Relaxed structures from a DFT study of these cases, among others:
- the reaction S(surface) + H2O(g) → O(surface) + H2S(g) on monolayer MoS2, after replacing 0.7 S per nm² by O
- the reaction S(surface) + 1/2 O2(g) → O(surface) + 1/2 S2(g) on monolayer MoS2, after replacing 0.7 S per nm² by O
- the removal of one surface atom as S(g) on monolayer MoS2
- the reaction S(surface) + H2O(g) → O(surface) + H2S(g) on monolayer MoS2, after replacing 2.9 S per nm² by O
- the reaction S(surface) + 1/2 O2(g) → O(surface) + 1/2 S2(g) on monolayer MoS2, after replacing 2.9 S per nm² by O
- the removal of one surface atom as MoO3(g) on monolayer MoS2, after replacing 2.9 S per nm² by O
- the removal of one surface atom as SO2(g) on monolayer MoS2, after replacing 2.9 S per nm² by O
- the reaction S(surface) + H2O(g) → O(surface) + H2S(g) on monolayer MoS2, after replacing 5.7 S per nm² by O

They can include metastable forms and reference structures, such as a clean host or a free molecule. Learned potentials proposed many of the starting structures, and made any amorphous part.

The surface at one coverage (Mo16OS31), relaxed in r2SCAN+rVV10 with the first 16 atoms held:
48
Lattice="12.6927 0 0 -6.3464 10.9922 0 0 0 23" pbc="T T F"
S 1.587 0.916 2
S 4.761 0.918 2.008
S 7.933 0.918 2.01
S 11.105 0.917 2.008
S -0.001 3.667 2.007
S 3.173 3.667 2.008
S 6.347 3.666 2.01
S 9.519 3.666 2.01
S -1.586 6.415 2.01
S 1.587 6.414 2.009
S 4.76 6.414 2.01
S 7.933 6.414 2.01
S -3.172 9.161 2.008
S 0.001 9.162 2.009
S 3.172 9.161 2.009
S 6.346 9.16 2.008
Mo 0.051 1.804 3.554
Mo 3.121 1.803 3.555
Mo 6.34 1.834 3.569
Mo 9.527 1.834 3.569
Mo -1.583 4.575 3.569
Mo 1.586 4.574 3.565
Mo 4.757 4.576 3.569
Mo 7.934 4.582 3.568
Mo -3.177 7.336 3.569
Mo -0.001 7.329 3.566
Mo 3.175 7.329 3.567
Mo 6.35 7.336 3.569
Mo -4.759 10.137 3.555
Mo -1.593 10.082 3.565
Mo 1.587 10.08 3.567
Mo 4.767 10.082 3.565
O 1.587 0.917 4.646
S 4.718 0.918 5.121
S 7.934 0.919 5.123
S 11.147 0.918 5.12
S 0.02 3.629 5.12
S 3.153 3.629 5.121
S 6.343 3.664 5.124
S 9.523 3.663 5.123
S -1.587 6.414 5.123
S 1.586 6.408 5.12
S 4.76 6.413 5.123
S 7.933 6.418 5.124
S -3.194 9.197 5.122
S -0.005 9.164 5.12
S 3.178 9.165 5.12
S 6.368 9.198 5.121

The surface at one coverage (Mo16O4S28), relaxed in r2SCAN+rVV10 with the first 16 atoms held:
48
Lattice="12.6927 0 0 -6.3464 10.9922 0 0 0 23" pbc="T T F"
S 1.587 0.916 2
S 4.761 0.918 2.008
S 7.933 0.918 2.01
S 11.105 0.917 2.008
S -0.001 3.667 2.007
S 3.173 3.667 2.008
S 6.347 3.666 2.01
S 9.519 3.666 2.01
S -1.586 6.415 2.01
S 1.587 6.414 2.009
S 4.76 6.414 2.01
S 7.933 6.414 2.01
S -3.172 9.161 2.008
S 0.001 9.162 2.009
S 3.172 9.161 2.009
S 6.346 9.16 2.008
Mo 0.046 1.809 3.561
Mo 3.129 1.802 3.563
Mo 6.348 1.891 3.567
Mo 9.516 1.893 3.568
Mo 4.813 4.545 3.569
Mo 7.935 4.519 3.559
Mo -1.637 4.552 3.57
Mo 1.582 4.58 3.576
Mo -3.172 7.323 3.576
Mo 3.17 7.327 3.575
Mo 6.353 7.32 3.577
Mo -0.004 7.383 3.567
Mo -4.753 10.137 3.564
Mo -1.535 10.056 3.567
Mo 1.534 10.062 3.57
Mo 4.754 10.087 3.575
O 1.588 0.919 4.65
O 6.379 3.657 4.657
O 9.484 3.66 4.66
O -0.004 9.165 4.659
S 4.762 0.919 5.126
S 7.915 0.964 5.135
S 11.12 0.952 5.127
S -0.017 3.635 5.129
S 3.187 3.63 5.129
S 7.938 6.342 5.13
S -1.589 6.411 5.131
S 1.566 6.44 5.129
S 4.778 6.379 5.13
S -3.153 9.19 5.127
S 3.135 9.168 5.13
S 6.366 9.193 5.127

The surface at one coverage (Mo16O8S24), relaxed in r2SCAN+rVV10 with the first 16 atoms held:
48
Lattice="12.6927 0 0 -6.3464 10.9922 0 0 0 23" pbc="T T F"
S 1.587 0.916 2
S 4.761 0.918 2.008
S 7.933 0.918 2.01
S 11.105 0.917 2.008
S -0.001 3.667 2.007
S 3.173 3.667 2.008
S 6.347 3.666 2.01
S 9.519 3.666 2.01
S -1.586 6.415 2.01
S 1.587 6.414 2.009
S 4.76 6.414 2.01
S 7.933 6.414 2.01
S -3.172 9.161 2.008
S 0.001 9.162 2.009
S 3.172 9.161 2.009
S 6.346 9.16 2.008
Mo 0.05 1.804 3.576
Mo 6.396 1.805 3.58
Mo 3.122 1.862 3.564
Mo 9.47 1.863 3.568
Mo -1.636 4.553 3.58
Mo 1.637 4.611 3.567
Mo 4.71 4.553 3.58
Mo 7.983 4.611 3.569
Mo 0.05 7.301 3.58
Mo 6.396 7.301 3.581
Mo -3.223 7.36 3.569
Mo 3.123 7.359 3.569
Mo -1.636 10.05 3.579
Mo 4.71 10.049 3.579
Mo -4.71 10.108 3.565
Mo 1.637 10.107 3.569
O 1.616 0.922 4.659
O 7.963 0.923 4.665
O 3.142 3.669 4.662
O 9.49 3.67 4.665
O 1.616 6.418 4.664
O 7.963 6.419 4.665
O -3.204 9.168 4.663
O 3.143 9.167 4.664
S 4.712 0.918 5.138
S 11.062 0.917 5.138
S 0.047 3.663 5.137
S 6.392 3.665 5.14
S -1.633 6.413 5.14
S 4.713 6.413 5.14
S 0.046 9.162 5.139
S 6.394 9.163 5.138

The surface at one coverage (Mo16O12S20), relaxed in r2SCAN+rVV10 with the first 16 atoms held:
48
Lattice="12.6927 0 0 -6.3464 10.9922 0 0 0 23" pbc="T T F"
S 1.587 0.916 2
S 4.761 0.918 2.008
S 7.933 0.918 2.01
S 11.105 0.917 2.008
S -0.001 3.667 2.007
S 3.173 3.667 2.008
S 6.347 3.666 2.01
S 9.519 3.666 2.01
S -1.586 6.415 2.01
S 1.587 6.414 2.009
S 4.76 6.414 2.01
S 7.933 6.414 2.01
S -3.172 9.161 2.008
S 0.001 9.162 2.009
S 3.172 9.161 2.009
S 6.346 9.16 2.008
Mo -0.004 1.83 3.566
Mo 3.163 1.765 3.575
Mo 6.295 1.864 3.579
Mo 9.583 1.873 3.581
Mo 7.941 4.533 3.581
Mo -1.581 4.578 3.57
Mo 1.523 4.607 3.578
Mo 4.808 4.61 3.58
Mo -0.01 7.321 3.572
Mo 3.173 7.27 3.579
Mo -3.12 7.361 3.579
Mo 6.308 7.361 3.581
Mo 1.536 10.049 3.59
Mo -4.76 10.085 3.566
Mo -1.599 10.073 3.571
Mo 4.825 10.112 3.58
O 1.568 0.872 4.662
O 4.725 0.872 4.664
O 11.181 0.96 4.672
O -0.048 3.671 4.665
O 6.341 3.67 4.669
O 9.575 3.666 4.671
O -1.536 6.421 4.666
O 1.53 6.407 4.666
O 4.761 6.408 4.669
O -0.061 9.127 4.663
O -3.142 9.203 4.665
O 6.374 9.21 4.67
S 7.911 0.958 5.145
S 3.164 3.659 5.141
S 7.942 6.419 5.149
S 3.197 9.123 5.145

The surface at one coverage (Mo16O16S16), relaxed in r2SCAN+rVV10 with the first 16 atoms held:
48
Lattice="12.6927 0 0 -6.3464 10.9922 0 0 0 23" pbc="T T F"
S 1.587 0.916 2
S 4.761 0.918 2.008
S 7.933 0.918 2.01
S 11.105 0.917 2.008
S -0.001 3.667 2.007
S 3.173 3.667 2.008
S 6.347 3.666 2.01
S 9.519 3.666 2.01
S -1.586 6.415 2.01
S 1.587 6.414 2.009
S 4.76 6.414 2.01
S 7.933 6.414 2.01
S -3.172 9.161 2.008
S 0.001 9.162 2.009
S 3.172 9.161 2.009
S 6.346 9.16 2.008
Mo 0.001 0.002 3.576
Mo 3.173 0.002 3.576
Mo 6.346 0.002 3.58
Mo 9.52 0.001 3.58
Mo -1.586 2.749 3.579
Mo 1.586 2.748 3.576
Mo 4.759 2.75 3.579
Mo 7.933 2.75 3.581
Mo -3.173 5.498 3.581
Mo 0 5.498 3.579
Mo 3.173 5.498 3.58
Mo 6.346 5.498 3.581
Mo -4.76 8.246 3.58
Mo -1.586 8.246 3.58
Mo 1.587 8.246 3.58
Mo 4.76 8.246 3.58
O 1.587 0.918 4.664
O 4.758 0.918 4.668
O 7.933 0.918 4.67
O 11.108 0.918 4.668
O 0.001 3.664 4.668
O 3.172 3.664 4.668
O 6.346 3.666 4.67
O 9.52 3.666 4.67
O -1.586 6.414 4.67
O 1.587 6.413 4.67
O 4.76 6.414 4.67
O 7.933 6.415 4.67
O -3.173 9.164 4.668
O 0 9.162 4.67
O 3.173 9.162 4.67
O 6.347 9.163 4.668
